Calculated properties

Crystal, Symmetry, Method, ΔEf [eV atom⁻¹]
RuNiGeSi, Pm, SevenNet-l3i5 (machine-learned potential), -0.45